Simulation summary

Q: What does TASK on r2SCAN geometries give for Sb-site-doped AlSb (F-43m) with 5.4×10²⁰ O atoms per cm³ (3.12% of that sublattice) (neutral dopants repeated periodically, r2SCAN-rVV10 lattice constants of the undoped host, site symmetry 3m, SOC neglected) (remark: not checked against measurements)?
A: The O share of the CB edge is 0.4 % and the conduction-band-edge spin splitting ΔE_c (minority − majority) is 0.047 eV.